Task: estimate the r2SCAN+rVV10 result for the reaction CF3C2H4SH → C3H4F3S* + H* (by S-H scission) on bare Cu(111) (0.88 nm² cell).
Answer: Bader charge of the reacting S atom at the transition state -0.23 e and Bader charge of the reacting H atom at the transition state -0.04 e

Q: What does r2SCAN+rVV10 give for the reaction BuSH → SBu* + H* (by S-H scission; BuSH = butanethiol) on Ir(111) (clean surface) (1.02 nm² cell)?
A: The Bader charge of the reacting S atom at the transition state is -0.04 e and the Bader charge of the reacting H atom at the transition state is 0.06 e.

Task: estimate the r2SCAN+rVV10 result for the reaction [C4H9S]* + Hf(MeCp)2Me(OMe) → Me* + [C4H9S]Hf(MeCp)2(OMe) (Hf(MeCp)2Me(OMe) = methoxo(methyl)bis(methylcyclopentadienyl)hafnium) at a full inhibitor layer of butanethiol (bound by BuSH + OH* → C4H9S* + H2O; 3.3 per nm²) on a-HfO₂ slab with 6.7 surface OH per nm² (1.19 nm² cell) (remark: one patch of a glass that a learned potential made).
Answer: Bader charge of the reacting S atom at the transition state -0.62 e and Bader charge of the reacting C atom at the transition state -0.50 e

Task: estimate the r2SCAN+rVV10 result for the reaction [S]* + Mo(CO)6 → [S]Mo(CO)5* + CO at a full inhibitor layer of benzenethiol (bound by PhSH → C6H5* + S* + ½ H2; 2.0 per nm²) on bare Mo(110) (1.54 nm² cell) (remark: an unconfirmed saddle).
Answer: Bader charge of the reacting S atom at the transition state -0.86 e, Bader charge of the reacting Mo atom at the transition state 1.39 e and Bader charge of the reacting C atom at the transition state 0.04 e

Q: What does r2SCAN+rVV10 give for the reaction [CH3S]* + Mo(CO)6 → [CH3S]Mo(CO)5* + CO at a full inhibitor layer of methanethiol (bound by MeSH + OH* → CH3S* + H2O; 4.5 per nm²), less one molecule per cell, on amorphous Al2O3 with 7.2 OH per nm² (1.11 nm² cell) (remark: an unconfirmed saddle; one patch of a glass that a learned potential made; the slab has a lower form)?
A: The Bader charge of the reacting S atom at the transition state is -0.70 e, the Bader charge of the reacting Mo atom at the transition state is 1.45 e and the Bader charge of the reacting C atom at the transition state is 1.10 e.

Q: What does r2SCAN+rVV10 give for the reaction S-H* + HfCl4 → S-HfCl3* + HCl (first ligand exchange) on zinc-blende ZnS(110), with one H2S for each top Zn, a third of them split into SH and H (1.22 nm² cell)?
A: The Bader charge of the reacting S atom at the transition state is -0.57 e, the Bader charge of the reacting H atom at the transition state is 0.34 e, the Bader charge of the reacting Hf atom at the transition state is 2.39 e and the Bader charge of the reacting Cl atom at the transition state is -0.37 e.

Task: estimate the r2SCAN+rVV10 result for the reaction [S]* + Ru(tmm)(CO)3 → [S]Ru(tmm)(CO)2* + CO (Ru(tmm)(CO)3 = tricarbonyl(trimethylenemethane)ruthenium) at a full inhibitor layer of benzenethiol (bound by PhSH → C6H5* + S* + ½ H2; 1.9 per nm²) on Ru(0001) (clean surface) (1.57 nm² cell) (remark: an unconfirmed saddle).
Answer: Bader charge of the reacting S atom at the transition state -0.57 e, Bader charge of the reacting Ru atom at the transition state 0.85 e and Bader charge of the reacting C atom at the transition state 1.11 e

Task: estimate the r2SCAN+rVV10 result for the reaction [S]* + Mo(MeCp)(CO)2(NO) → [S]Mo(MeCp)(CO)(NO)* + CO (Mo(MeCp)(CO)2(NO) = dicarbonyl(methylcyclopentadienyl)(nitrosyl)molybdenum) at a full inhibitor layer of butanethiol (bound by BuSH → C4H9* + S* + ½ H2; 2.7 per nm²) on bare W(110) (1.48 nm² cell).
Answer: Bader charge of the reacting S atom at the transition state -0.95 e, Bader charge of the reacting Mo atom at the transition state 1.52 e and Bader charge of the reacting C atom at the transition state 1.03 e